Simulation summary

Crystal, Space group, Case, Functional, Remark, Result
Co1 Hf2 Pt9, P4/mmm, -, r²SCAN+SOC, -, magnetic anisotropy constant 0.51 MJ/m³; magnetic anisotropy energy 0.60 meV per magnetic atom
Ba4PtCuZn2, Amm2, -, r²SCAN+rVV10, -, nearest neighbours (Cu–Zn) 2.58 Å; nearest neighbours (Pt–Zn) 2.59 Å; nearest neighbours (Ba–Pt) 3.30 Å; nearest neighbours (Ba–Cu) 3.35 Å
Au1 Pd9 Ti2, P4/mmm, -, r²SCAN, -, quadrupole coupling size (Au) 73.9 MHz; highest NQR line (Au) 36.9 MHz
orthorhombic CaNb2O4(100)/tetragonal BaTiO3(100), -, -, r²SCAN+rVV10, -, work of separation 1.30 J/m²; interface dipole -0.65 eV
MoCo2Zn, P4/mmm, -, r²SCAN, "With all its spins parallel, the crystal lies 55 meV per spin above this order in r2SCAN, which is far less than in the model. So its spins don't follow the model, and none of these values can be relied on", Neel temperature 585 K; mean field temperature 805 K; Curie Weiss temperature -638 K; magnon bandwidth 313 meV; fastest magnon speed 81 km/s
VO(PO4) (vanadium oxyphosphate), P4/n, "molybdenum on the vanadium site, in the growth that favours it most", r²SCAN+rVV10 with HSE06 band edges, further charges may be stable, formation energy with Fermi level at valence band top (charge +1) -1.94 eV; formation energy with Fermi level at valence band top (charge 0) 0.24 eV
In0.4375Al0.5625P/In0.25Ga0.75As0.4375P0.5625 on GaAs(001), -, -, HSE06+SOC, -, electron barrier from the first layer into the second -0.089 eV
Au2 Ca1 F8, I422, 197Au Mössbauer parameters, r²SCAN, -, quadrupole splitting (Au) -2.64 mm/s; field gradient Vzz (Au) -24.9 ×10²¹ V/m²; field gradient's asymmetry (Au) 0.03